First-principles data

Task: estimate the DFT (PBEsol) result for HfZrC$_2$ (Pmmn, #59).
Answer: heat of formation -0.97 eV atom⁻¹

Q: What does DFT-LDA give for K2PbGeO4 (C2)?
A: The calculated smallest direct gap is 2.921 eV.

Q: What does DFT (PBEsol) give for La$_3$Si$_7$ (Cmmm, #65)?
A: The mean atomic volume is 21.1 A^3/atom.

Task: estimate the DFT (PBEsol) result for InScN$_2$ (R-3m, #166).
Answer: CBM effective mass 0.70 m₀

Task: estimate the MACE-MPA-0 (machine-learned potential) result for NbTaCs$_2$O$_6$ (Pmm2, #25).
Answer: wavenumber of the lowest-lying optical phonon at the Brillouin zone centre (negative if imaginary) 49.04 cm-1

Task: estimate the SCC-DFTB (tight binding) result for hcp Ag (+1% axial strain along [0001] at fixed cross-section).
Answer: wavenumber of the lowest-lying optical phonon at the Brillouin zone centre (negative if imaginary) 39.36 cm-1

In the lab, SiC (3C, F-43m) shows a smallest direct gap of 6.0 eV (298 K).
Task: estimate the PBE0@PBE result for 4H-SiC (P63mc).
Answer: calculated smallest direct gap 5.076 eV

Q: What does MS2 give for TiHfN$_2$ (P4/mmm, #123)?
A: The average DOS within approximately ±0.2 eV of the Fermi level is 0.391 states/eV per atom and the Fermi velocity averaged over the Fermi surface is 7.721 10⁵ m/s.

Task: estimate the PET-MAD-S 1.6 (machine-learned potential) result for HgZnS$_2$ (P4/mmm, #123).
Answer: wavenumber of the lowest-lying optical phonon at the Brillouin zone centre (negative if imaginary) -87.81 cm-1

Task: estimate the LAK result for Mn$_2$ScInO$_6$ (P-3m1, #164).
Answer: average DOS within approximately ±0.2 eV of the Fermi level 0.079 states/eV per atom, degree of spin polarisation around E$_F$ 100 % and maximum local spin moment 3.738 μB

Task: estimate the r2SCAN+D3(BJ) result for SnTiS$_2$Se$_2$ (P3m1, #156) (fixed HfSnS$_2$Se$_2$ cell).
Answer: hole effective mass m$_h$* harmonically averaged over directions 0.240 m₀

Q: What does Stillinger-Weber (force field) give for HgCd$_7$Te$_8$ (Cm, #8) (remark: without LO-TO splitting)?
A: The maximum zone-center phonon frequency (no LO-TO splitting) is 202 cm-1.